Computed values

We ran LDA on spinel ZnIn2O4 in Fd-3m and found that its mean electron effective mass is 0.19 m_e.